Computed values

* SrV3O9 in #20: DFT-r2SCAN (remark: the magnetic order is undecided) net moment 0.08 μB per atom
* LaW4O12 in #229: r2SCAN+U (remark: the magnetic order is undecided) net moment 0.04 μB per atom